formula; space group; case; functional; remark; planar fault energy [mJ/m²]
hexagonal CSi; P6_3mc; (0001) double Shockley stacking fault (6,2), 4H polytype, Zhdanov notation read towards the Si face, free-electron concentration n = 2×10²⁰ cm⁻³; LDA on r²SCAN geometries; not checked against measurements; -52.0
InAs; F-43m; antiphase boundary on (112), after sliding sideways from the ideal structure, mean of two inequivalent boundaries; r2SCAN; "not checked against measurements; the two boundaries charge each other, so it depends on their spacing"; 611
BN; F-43m; antiphase boundary on (110), after sliding sideways from the ideal structure; r2SCAN; not checked against measurements; 6168